Crystal  System  Functional  Remark  Result
gas-phase reaction Rh(C5Me5)(cod) + NH3 → Rh(NH2)(cod) + C5Me5H  cod: 1,5-cyclooctadiene  PBE0-D3(BJ)  not checked against measurements; the saddle lies below the separated products; the barrier from the reactants' complex may be much higher  activation enthalpy at 298 K (one step, from separated reactants) 172.4 kJ/mol; activation entropy at 298 K and 1 bar (one step, from separated reactants) -167 J/(mol K)
silylation channel of the gas-phase AlF3 + SiH2Cl2 reaction leading to Al(SiHCl2)F2 + HF  -  PBE0-D3(BJ)//ωB97X-D3(BJ)  not checked against measurements; the saddle lies below the separated products  activation enthalpy at 298 K (from separated reactants, singlet path) 147.6 kJ/mol
gas-phase reaction Ti(CH3CH(CH3)O)4 → Ti(CH3CH(CH3)O)3(CH3) + CH3CHO  -  ωB97M(2)//PBE0-D3(BJ)  the same calculation in ωB97M-V missed its lab check on main-group barriers  activation enthalpy at 298 K (one step) 230.8 kJ/mol
WCl5 + Zn(C2H5)2 → W(C2H5)Cl4 + Zn(C2H5)Cl (gas-phase ligand exchange)  -  ωB97M-V//ωB97X-D3(BJ)  not checked against measurements; strong spin-orbit coupling is left out  activation enthalpy at 298 K (from separated reactants, doublet path) -23.9 kJ/mol
the gas-phase reaction RuO4 + Si(OOH)(OSiH3)3 → RuO3(OOSi(OSiH3)3)(OH)  second reactant: a molecular model of a hydroperoxide; surface modeled: silica  ωB97M-V//ωB97X-D3(BJ)  not checked against measurements  activation enthalpy at 298 K (from separated reactants, singlet path) 99.9 kJ/mol
gas-phase reaction SnCl3(NHtBu) → SnCl3(NH2) + Me2C=CH2  -  ωB97M-V//PBE0-D3(BJ)  not checked against measurements  activation enthalpy at 298 K (one step) 271.0 kJ/mol; Gibbs energy of activation at 298 K and 1 bar (one step) 266 kJ/mol; Gibbs energy of activation at 500 K and 1 bar (one step) 263 kJ/mol; Gibbs energy of activation at 700 K and 1 bar (one step) 261 kJ/mol
gas-phase reaction Si(CH3)3(N(CH3)2) + SiH(OSiH3)3 → SiH(CH3)3 + Si(OSiH3)3(N(CH3)2)  second reactant: a molecular model of a hydride; surface modeled: silica  PBE0-D3(BJ)//ωB97X-D3(BJ)  not checked against measurements  activation enthalpy at 298 K (from separated reactants, singlet path) 86.6 kJ/mol
SiHCl3 + Si2H6 → SiH2Cl2 + SiH3SiH2Cl (gas-phase ligand exchange)  -  PW6B95-D3(BJ)//ωB97X-D3(BJ)  not checked against measurements  activation enthalpy at 298 K (from separated reactants, singlet path) 167.1 kJ/mol
gas-phase reaction SiMe2(NMe2)2 + NH3 → SiMe2(NH2)(NMe2) + HNMe2  -  ωB97M-V//PBE0-D3(BJ)  not checked against measurements; the barrier from the reactants' complex may be much higher  activation enthalpy at 298 K (one step, from separated reactants) 136.1 kJ/mol; Gibbs energy of activation at 298 K and 1 bar (one step, from separated reactants) 186 kJ/mol; Gibbs energy of activation at 500 K and 1 bar (one step, from separated reactants) 219 kJ/mol; Gibbs energy of activation at 700 K and 1 bar (one step, from separated reactants) 251 kJ/mol
gas-phase reaction ZnMe(NHiPr) → ZnMe(NH2) + propene  -  r2SCAN-D4//PBE0-D3(BJ)  not checked against measurements  activation enthalpy at 298 K (one step) 249.8 kJ/mol
insertion SiH2Cl2(g) + SiCl2(g) → SiH2ClSiCl3(g)  -  r2SCAN-D4//ωB97X-D3(BJ)  the same calculation in ωB97M-V missed its lab check on activation energies  activation enthalpy at 298 K (from separated reactants, singlet path) 18.3 kJ/mol
gas-phase reaction NbCl5 + NH3 → NbCl4(NH2) + HCl  -  r2SCAN-D4//PBE0-D3(BJ)  not checked against measurements; the barrier from the reactants' complex may be much higher  activation enthalpy at 298 K (one step, from separated reactants) 25.3 kJ/mol
the gas-phase reaction Se(OEt)2 + NH3 → Se(NH2)(OEt) + EtOH  -  r2SCAN-D4//PBE0-D3(BJ)  not checked against measurements; the barrier from the reactants' complex may be much higher  activation enthalpy at 298 K (one step, from separated reactants) 113.7 kJ/mol
gas-phase H2 activation by IrCl(CO)3 through oxidative addition to yield IrH2Cl(CO)3  -  r2SCAN-D4//ωB97X-D3(BJ)  the same calculation in ωB97M-V missed its lab check on activation energies  activation enthalpy at 298 K (from separated reactants, singlet path) 43.6 kJ/mol
the gas-phase reaction CoCp(CO) + Si(NH2)4 → CoH(NHSi(NH2)3)Cp(CO)  second reactant: a molecular model of an amino group; surface modeled: silicon nitride  ωB97M-V//ωB97X-D3(BJ)  not checked against measurements  activation enthalpy at 298 K (from separated reactants, singlet path) 95.1 kJ/mol
vapor-phase conversion of NbI5 and CH3 into NbI4 and CH3I by an abstraction mechanism  -  PW6B95-D3(BJ)//ωB97X-D3(BJ)  the same calculation in ωB97M-V missed its lab check on activation energies  activation enthalpy at 298 K (from separated reactants, doublet path) -8.3 kJ/mol